Simulation summary

| Crystal | Symmetry | System | Method | Heat of solution of Ca [eV] | Heat of solution of Ca at saturation [eV] | Change of volume by one atom of Ca [Å³] |
|---|---|---|---|---|---|---|
| Hf$_4$ZrC$_5$ | I4/m, #87 | Ca at infinite dilution | r2SCAN meta-GGA | 2.31 | 2.78 | 5.4 |
| Mo$_3$Si$_4$ | I4/mmm, #139 | Ca at infinite dilution | r2SCAN meta-GGA | 2.74 | 3.41 | 11.9 |
| Hf$_5$N$_2$ | C2/c, #15 | Ca at infinite dilution | r2SCAN meta-GGA | 1.77 | 1.77 | 5.5 |
| AlHf$_4$N$_3$ | P6$_3$/mmc, #194 | Ca at infinite dilution | r2SCAN meta-GGA | -0.29 | -0.20 | 3.0 |
| Ta$_4$NbC$_4$ | I4/m, #87 | Ca at infinite dilution | r2SCAN meta-GGA | 1.13 | 1.13 | 7.3 |
| AlB2-type NbB2 | P6/mmm | dilute Ca solute | r2SCAN meta-GGA | -0.52 | 0.18 | 4.3 |
| Ti$_3$SiN | Cmcm, #63 | Ca at infinite dilution | r2SCAN meta-GGA | 2.13 | 2.52 | 9.9 |
| HfTi$_2$N$_4$ | Cmcm, #63 | Ca at infinite dilution | r2SCAN meta-GGA | -0.31 | 2.73 | 4.5 |